{"compound": "NiCl2* + H* → NiCl* + HCl* on δ-Ni2Si(100) (Ni termination, b < a < c)", "method": "r2SCAN+rVV10//rev-vdW-DF2", "remark": "the same calculation in rev-vdW-DF2 missed its lab check; the saddle has no imaginary mode on a rigid slab", "activation energy relative to the separately adsorbed reactants [eV]": 1.25}
{"compound": "P21/c Hf0.5Zr0.5O2 with 12.5% of the cations replaced by Tb, charge-balanced by O vacancies at 3.12% site concentration", "system": "stress-free, one quasi-random Hf14Zr14Tb4O62 cell", "method": "DFT-LDA", "remark": "not checked against measurements; 4f levels left out", "calculated electronic band gap (counting any defect levels) [eV]": 3.6}
{"compound": "V_O containing one H in amorphous In_1Ga_3Zn_2O_x", "system": "mean over sites", "method": "HSE06 + transition-state theory with r2SCAN prefactors", "remark": "a learned potential made the glass; not checked against measurements", "base-10 logarithm of the transition-state-theory rate (per second) for metal-bound H to hydroxyl conversion over the lowest barrier, q = +1, 100 °C": -2.5, "base-10 logarithm of the transition-state-theory rate (per second) for metal-bound H to hydroxyl conversion over the lowest barrier, q = +1, 250 °C": 2.0, "base-10 logarithm of the transition-state-theory rate (per second) for metal-bound H to hydroxyl conversion over the lowest barrier, q = +1, 400 °C": 4.5}
{"compound": "reactant complex of the gas-phase reaction Ru(C2H5)Cp(CO)2 + Si(OH)(NH2)3 → Ru(OSi(NH2)3)(C2H5)(CO)2 + CpH", "system": "singlet; second reactant: a molecular model of a silanol on nitride; surface modeled: silicon nitride", "method": "ωB97M-V//ωB97X-D3(BJ)", "remark": "not checked against measurements", "relative enthalpy ΔH at 298 K (isolated reactants taken as zero) [kJ mol⁻¹]": -26.2}
{"compound": "pair of neutral Li and Rh atoms in vacuum", "system": "lowest electronic state found, relative to the separate atoms", "method": "scalar-relativistic Hartree-Fock", "remark": "not checked against measurements", "interatomic potential energy U(r) at r = 1.4 Å [eV]": 5.261, "interatomic potential energy U(r) at r = 1.5 Å [eV]": 3.825, "interatomic potential energy U(r) at r = 1.6 Å [eV]": 2.795, "interatomic potential energy U(r) at r = 1.8 Å [eV]": 1.381, "interatomic potential energy U(r) at r = 2 Å [eV]": 0.517}
{"compound": "reaction Co(CH2CHCH2)(CO)3(g) + 2 SiH4(g) → CoSi2(s) + 3/2 C2H2(g) + 3 CO(g) + 5 H2(g)", "method": "ωB97M(2) with measured sublimation enthalpies and rev-vdW-DF2's formation energy of the solid", "remark": "the same calculation in ωB97M-V missed its lab check", "change in enthalpy on reaction, ΔH, at 298 K [eV]": 5.02}
{"compound": "Cl substituting for Al at the metastable form of the coincidence interface of Al-terminated θ-CuAl2(001) with Ta-terminated WC-type TaN(0001)", "system": "one solute atom per 1.08 nm², matched at 3:15 surface cells, rotated by 15°, TaN strained by 0.1% and -3.7%", "method": "RPBE", "remark": "the same calculation in r2SCAN missed its lab check; an idealized interface, with no sites tried inside the TaN; the clean interface may be only metastable; the fracture surfaces are metastable; the conductor would break within itself first", "solute-induced change in the work of separation per solute atom in the Rice-Wang model, solute on the TaN side after fracture (negative = embrittling) [eV]": -4.09}
{"compound": "adsorbed ScBr3 on Al/Sc-terminated Al3Sc(111)", "method": "r2SCAN+rVV10//rev-vdW-DF2", "remark": "the same calculation in rev-vdW-DF2 missed its lab check", "E_ad (negative = bound) [eV]": -3.36, "reaction energy of formation from solid scandium, gaseous HBr and gaseous H2 [eV]": -8.00}
{"compound": "gaseous SiHFClI", "system": "name: chlorofluoroiodosilane", "method": "ωB97M-V without VV10//ωB97X-D3(BJ)", "μ_tot [D]": 0.99}
{"compound": "the gas-phase reaction InMe2F → InMe2 + F", "method": "ωB97M-V//PBE0-D3(BJ)", "remark": "not checked against measurements", "bond dissociation enthalpy at 298 K [kJ mol⁻¹]": 508.9, "G(products) − G(reactants) at 298 K and 1 bar [kJ mol⁻¹]": 469, "G(products) − G(reactants) at 500 K and 1 bar [kJ mol⁻¹]": 441, "G(products) − G(reactants) at 700 K and 1 bar [kJ mol⁻¹]": 413}
{"compound": "a-InZnO (In:Zn = 1:1)", "system": "In atom (with a share of the trapped electrons; neighbours O at 2.17, 2.18, 2.19, 2.49 and 2.53 Å; nearest metal Zn at 2.98 Å; 1.95 Å from the defect) at an O vacancy (charge 0; the missing O was bonded to 2 In and 2 Zn; nearest metals Zn at 1.6 Å, In at 2.0 Å, Zn at 2.1 Å, In at 2.3 Å and Zn at 3.4 Å)", "method": "LAK on r2SCAN geometries", "remark": "such values missed their lab check, which had only other elements; a learned potential made the glass; it may ionize in a larger cell", "indium-115 quadrupolar coupling C_Q [MHz]": 199, "η (EFG)": 0.28}
{"compound": "bare Co(0001)", "system": "ordered monolayer of the sulfonic acid C18H38O3S (R-SO3H → RSO3* + ½ H2, R = octadecyl), 4.76 molecules per nm², 1 per cell", "method": "optB88-vdW on rev-vdW-DF2 geometries", "remark": "not checked against measurements; noisy by about 0.05 eV", "φ (uncoated substrate) [eV]": 5.24}
{"compound": "bixbyite In2O3", "space_group": "Ia-3", "system": "Ir on In's site, charge 0, on the In site with 6 O at 2.18 Å, atom: In with 6 O at 2.14 to 2.22 Å, 3.3 Å from the defect", "method": "PBEsol ΔSCF on r2SCAN geometries", "remark": "such values missed their lab check, which had only other elements", "In 3d XPS chemical shift vs. the equivalent site in the defect-free crystal [eV]": -0.15, "In 3d binding energy minus its site-averaged value in the defect-free lattice [eV]": -0.14}
{"compound": "baddeleyite-type HfO2", "system": "interstitial Fe, charge -1, spin 1/2, about C1 symmetry, nucleus: O with 1 Fe at 2.02 Å and 3 Hf at 2.11 to 2.15 Å, 2.02 Å from the atom with the most spin", "method": "HSE06 hybrid DFT", "isotropic ¹⁷O HFCC [MHz]": -14.7, "axial component of the ¹⁷O hyperfine tensor, (A∥ − A_iso)/2 [MHz]": -2.32, "¹⁷O quadrupole coupling constant [MHz]": -1.57, "quadrupole asymmetry parameter": 0.61, "spin-up minus spin-down electron count in the atom's Voronoi cell [electrons]": 0.007, "N_s↑ − N_s↓ in the atom's PAW sphere [electrons]": 0.002}
{"compound": "gas-phase dissociation AlH2(NMe3)⁺ → AlH(NMe3) + H⁺", "method": "ωB97M-V//ωB97X-D3(BJ)", "remark": "not checked against measurements", "dissociation energy D_0 [eV]": 10.76}
{"compound": "gaseous Ir(OH)2", "system": "name: dihydroxoiridium", "method": "PBE0-D3(BJ)//ωB97X-D3(BJ)", "remark": "not checked against measurements; a ground state's spin is unsure", "vertical ionisation energy (VIE) [eV]": 9.01, "AIE [eV]": 8.61, "electron affinity (vertical) [eV]": 1.52, "adiabatic EA [eV]": 1.84}
{"compound": "Ru(NH2OH)2(H2O)4²⁺ (aq)", "system": "octahedral, singlet, ligand bound by 2 amine N, protonated at O on N ×2; ligand, in any protonation state: hydroxylamine", "method": "B3LYP-D4/C-PCM with no outer waters", "d(O–H) of the most positively charged hydrogen [Å]": 0.973, "zero-point vibrational energy (ZPVE) [kJ mol⁻¹]": 496.3, "CN(Ru)": 6}
{"compound": "pair of neutral Rb and Ru atoms in vacuum", "system": "lowest electronic state found, relative to the separate atoms", "method": "scalar-relativistic CCSD(T)", "remark": "not checked against measurements", "interatomic potential energy U(r) at r = 0.45 Å [eV]": 3369.2, "interatomic potential energy U(r) at r = 0.5 Å [eV]": 2404.5, "interatomic potential energy U(r) at r = 0.6 Å [eV]": 1328.6, "interatomic potential energy U(r) at r = 0.7 Å [eV]": 797.0, "interatomic potential energy U(r) at r = 0.8 Å [eV]": 495.1, "interatomic potential energy U(r) at r = 0.9 Å [eV]": 307.9}
{"compound": "tetragonal (P42/nmc) ZrO2 with Ca on 6.25% of the cation sites and compensating vacancies on 3.12% of the O sites", "system": "stress-free, one quasi-random Zr30Ca2O62 cell", "method": "r2SCAN+rVV10", "V/N_cation [Å3]": 33.74}
{"compound": "gas-phase reaction SiI3OCH3 → SiIOCH3 + I2", "method": "CCSD(T)//PBE0-D3(BJ)", "remark": "the same calculation in ωB97M-V missed its lab check on main-group barriers", "enthalpy barrier at 298 K for one step [kJ mol⁻¹]": 305.8}
{"compound": "bare (110) face of tungsten", "system": "reaction Mo(cht)(CO)3 → Mo(cht)(CO)2* + CO* (Mo(cht)(CO)3 = tricarbonyl(cycloheptatriene)molybdenum) at a full inhibitor layer of acetic acid (bound by AcOH → C2H3O2* + ½ H2; 7.4 per nm²), 1.48 nm² cell, gas at 10 Pa", "method": "transition-state theory on optB88-vdW//r2SCAN+rVV10", "remark": "not checked against measurements; from a constrained structure, not a true saddle; the final products' energy is unknown; with estimated vibrations", "log10 of the net turnover frequency in s⁻¹ at 150 °C, neglecting competing reactions": -72.0, "log10 of the net turnover frequency in s⁻¹ at 250 °C, neglecting competing reactions": -59.1, "log10 of the net turnover frequency in s⁻¹ at 350 °C, neglecting competing reactions": -50.3}
{"compound": "elementary step NH2* + O* → NH* + OH* on Ir(111)", "method": "r2SCAN+rVV10//rev-vdW-DF2", "remark": "not checked against measurements", "ΔE_r (each adsorbed species calculated separately) [eV]": 0.04}
{"compound": "gaseous bis(tert-butylimido)bis(dimethylamido)molybdenum (Mo(NtBu)2(NMe2)2)", "system": "C atom (bonded to 3 H and N; one of 4 alike), isolated molecule", "method": "r2SCAN on r2SCAN+rVV10 geometries", "ground-state Bader charge of C [e]": 0.39, "final-state Bader charge of C, including the core-hole charge [e]": -0.74}
{"compound": "In(C4H4NO2)(H2O)5²⁺ (aq)", "system": "octahedral, singlet, ligand bound by 1 amide N; ligand, in any protonation state: succinimidate", "method": "ωB97M-V/SMD//B3LYP-D4 with no outer waters", "In IAO atomic charge [e]": 1.66, "intrinsic atomic orbital charge on the succinimidate ligand [e]": -0.45, "average H2O ligand charge (IAO) [e]": 0.16, "max q_IAO(H) [e]": 0.446}
{"compound": "Mn(NH2OH)2(H2O)4²⁺ (aq)", "system": "octahedral, sextet, ligand bound by 1 O on N and 1 amine N, protonated at O on N and amine N; ligand, in any protonation state: hydroxylamine", "method": "B3LYP-D4/C-PCM with no outer waters", "bond length from Mn to the ligand's O on N [Å]": 2.155, "r(Mn–N_amine) [Å]": 2.281, "length of the shortest Mn–OH₂ bond [Å]": 2.216, "maximum Mn–O(water) bond length [Å]": 2.266}
{"compound": "α-quartz SiO2", "system": "native Si interstitial, charge +1, spin 1/2, about C1 symmetry, nucleus: Si with 3 O at 1.59 to 1.62 Å and 1 Si at 2.30 Å, 2.3 Å from the atom with the most spin", "method": "DD-PBE0 on HSE06 geometries", "remark": "the state is in doubt", "spin-up minus spin-down electron count in the atom's Voronoi cell [electrons]": 0.139}
{"compound": "gas-phase dissociation Sb2 → Sb + Sb", "system": "parent molecule: diantimony", "method": "CCSD(T)//ωB97X-D3(BJ)", "remark": "not checked against measurements", "bond strength (BDE, 0 K) [eV]": 2.60}
{"compound": "amorphous In-Ga-Zn-O (In:Ga:Zn = 2:1:1)", "system": "O atom (bonded to 2 In and 2 Ga; to 1 In and 2 Ga without the defect; 2.87 Å from the defect) at an O vacancy (charge +2; the missing O was bonded to 2 In and 1 Ga; nearest metals In at 2.3 Å, Ga at 2.4 Å, In at 2.4 Å, In at 2.7 Å and Ga at 3.5 Å)", "method": "HSE06 on r2SCAN geometries", "remark": "such values missed their lab check; a learned potential made the glass; includes a lasting rearrangement of the glass", "C_Q(¹⁷O) [MHz]": -2.47}
{"compound": "initially bare TiN(100), then modified (N replaced by 2 O: 5.6 per nm²)", "system": "recoil ejection of O from the surface, kick along the outward normal to the O atom, which has 2 O-Ti bonds to the surface and lies 0.02 Å below the highest atom, 0.71 nm² cell at 0 K", "method": "PBEsol on r2SCAN geometries", "remark": "not checked against measurements", "vertical dissociation energy for removing a neutral oxygen atom at fixed geometry [eV]": 8.67}
{"compound": "gas-phase reaction Ni(C2H4)(CO)3 → Ni(CO)3 + C2H4", "method": "a collision-limit estimate on PBE0-D3(BJ)", "remark": "not checked against measurements", "log10 of an upper bound on the high-pressure rate constant in s⁻¹ at 200 °C": 10.0, "log10 of an upper bound on the high-pressure rate constant in s⁻¹ at 300 °C": 11.3, "log10 of an upper bound on the high-pressure rate constant in s⁻¹ at 400 °C": 12.2}
{"compound": "gas-phase silylation reaction Rh(CH2CHCH2)3 + SiH4 → Rh(CH2CHCH2)2(SiH3) + CH3CHCH2", "method": "r2SCAN-D4//ωB97X-D3(BJ)", "remark": "not checked against measurements", "enthalpy change from reactants to products at 298 K [kJ mol⁻¹]": -41.7}
{"compound": "relaxed Si0.75Ge0.25(001) capped with SiO2", "system": "Si atom (bonded to 3 O at 1.61 to 1.63 Å and 1 Ge at 2.40 Å; 0.8 Å into the amorphous SiO2 from the interface) in a stack", "method": "r2SCAN ΔSCF on HSE06 geometries", "remark": "atoms' shifts narrowly missed their lab check; one small model of the interface; the alloy is an ordered stand-in; the frozen core made Si's shifts 12% too large in test molecules; includes this model's interface dipole", "Si 2p CLS vs. mean BE inside Si0.75Ge0.25 [eV]": 2.83}